Calculated properties

Q: What does rev-vdW-DF2 give for a 2D sheet of WSe2?
A: The valence band maximum below the vacuum level is 5.32 eV.

Q: What does GGA-PBE give for trigonal WTiTa2C2N2 (P3m1, #156) (1 + 1 superlattice)?
A: The theoretical bandgap is 0.00 eV.